Computed values

Crystal, Space group, Case, Method, Computed VBM–CBM gap [eV]
Ge5SSe2Te2, R3m, -, OFR2, 0.4
Mg2ZnCdIn2, P-4m2, -, HSE12s, 0.0
K2NaLiTeSe, I212121, -, HSE06 hybrid DFT, 3.1
Ag2CdGeSe2Te2, C2, -, PBE0, 1.3
HfSiC2, P63mc, -, GGA-PBEsol, 1.0
BiLa3Se3, C2/m, -, AM05, 0.8
Fr3SeTe, P-6, -, HSE06 hybrid DFT, 2.1
LiRh2Sn, Fm-3m, -, HSE06 hybrid DFT, 0.0
ordered Cd0.6Hg0.4Se, R3m, -, HSE06 hybrid DFT, 0.6
AlC2NbTi2, P63mc, -, HSE06 hybrid DFT, 0.0
Cl6PbRbSb, P312, -, r2SCANh, 3.9
HfTiS4, P-3m1, +2.4% biaxial strain in the (0001) plane, r2SCAN+rVV10, 0.6